Crystal, Symmetry, Case, Method, Result
CdZnCuMgSe4, I-4, at 4 GPa, PET-OMAD-S (machine-learned potential), lowest ω_opt(Γ) (< 0 if imaginary) 54.16 cm^-1
CsVSe3, C2221, -, r²SCAN, lattice parameter a 7.627 Å; unit-cell edge length b 13.30 Å; unit-cell parameter c 5.766 Å; ρ_calc 4.778 g/cc; average nearest-neighbour interatomic distance 2.606 Å